| Formula | Symmetry | System | Method | Result |
|---|---|---|---|---|
| SeTeZn2 | P-4m2, tetragonal | V_Te (q = 0), Te-rich regime | r2SCAN+rVV10 | defect formation energy (no ionic relaxation) 4.35 eV; variation of the total magnetic moment 0.0 μ_B |
| B2 CuPd | - | V_Cu (q = 0), Cu-rich regime | DFT-r2SCAN | defect formation energy (no ionic relaxation) 1.51 eV; variation of the total magnetic moment 0.0 μ_B |
| AgCu2PS4 | Pmn21 | neutral Cu vacancy, Cu-rich | DFT-r2SCAN | defect formation energy (no ionic relaxation) 0.63 eV |
| Cu3Mo2O9 | P-1, triclinic | V_O (q = 0), 2i site at (0.03, 0.02, 0.33), O-rich conditions | DFT-r2SCAN | defect formation energy (no ionic relaxation) 3.02 eV; variation of the total magnetic moment 0.0 μ_B |